- Cr1 P1 Pt4 Rh1 (space group P4/mmm, tetragonal): PET-OMat-S (machine-learned potential) minimum optical phonon frequency ω<sub>min</sub> at the Γ point (imaginary modes negative) 66.40 cm^-1
- Al1 O6 Pb2 Ta1 (space group P4/mmm, tetragonal), ordered, space group P4/mmm, 33% unlike pairs: r2SCAN calculated VBM–CBM gap 1.86 eV
- N1 Pd1 V3 (space group Pm-3m, cubic): MACE-MPA-0 (machine-learned potential) (remark: without LO-TO splitting) highest-frequency Γ mode without LO–TO splitting 517 cm^-1
- As3 In5 S3 (space group Pmm2, orthorhombic), under biaxial strain of +1.2% in the (010) plane: PET-MAD-S 1.6 (machine-learned potential) volume 29.1 Å³/atom
- Cd1 Cr1 Pt2 (space group P4/mmm, tetragonal): PET-OMat-S (machine-learned potential) E<sub>f</sub> -0.25 eV atom⁻¹
- C<sub>6</sub>H<sub>9</sub>NO<sub>4</sub>S (space group P2<sub>1</sub>/c, monoclinic), under 2 GPa pressure: HSE06+D3 d<sub>max</sub> from C to its first coordination shell 1.394 angstrom, volume change -7.684 %
- As5 Ga6 P1 (space group C2, monoclinic), +3% axial strain along [100] at fixed cross-section: GW (G0W0@PBEsol) calculated smallest valence-to-conduction band gap at the same k-point 1.050 eV
- BiOI, sheet, +1.5% biaxial strain in its plane: r2SCAN ionization potential 6.71 eV
- Ge7 Si1 (space group P-4m2, tetragonal): PET-OMat-S (machine-learned potential) E<sub>f</sub> 0.01 eV atom⁻¹
- Hg3 S2 Te2 Zn1 (space group P3m1, trigonal), under biaxial strain of +2.4% in the (0001) plane: OFR2 total energy per atom referenced to zero strain 7.933 meV/atom, average in-plane stress (σ<sub>xx</sub> + σ<sub>yy</sub>)/2 (tensile > 0) 1.884 GPa
- Mo1 Na3 O4 (space group I-42m, tetragonal), in the Na<sub>3</sub>CrO<sub>4</sub> lattice: HSE06 calculated VBM–CBM gap 2.18 eV
- W3Ir (space group Pm-3n): SOGGA mean density of states in a window of roughly ±0.2 eV centred on E<sub>F</sub> 0.989 states/eV per atom, G<sub>VRH</sub> 151.9 GPa, isotropic Young's modulus in the Voigt–Reuss–Hill (VRH) scheme 397.9 GPa, stiffness matrix element C11 672.7 GPa, stiffness matrix element C12 186.7 GPa, stiffness matrix element C44 109.8 GPa
- C1 S2 (space group P4<sub>2</sub>/mnm, tetragonal), under 1.5 GPa pressure: r2SCAN+D3(BJ) calculated VBM–CBM gap 2.65 eV
- Ba1 O3 Si1 (space group R-3m, rhombohedral), under biaxial strain of -1.5% in the (0001) plane: HSE06+BSE RI at 589 nm (incl. excitons) 1.974 [experiment: unstrained Ba1 O3 Si1 (P212121): refractive index = 1.67]
- Rb2NiF5 (space group P4/mmm), spins alternating (110) planes: HSE06 magnetic moment per atom 0.00 Bohr magnetons per atom
- Zn2SSe (space group I-42d): PET-OMat-S (machine-learned potential) E<sub>f</sub> -0.76 eV atom⁻¹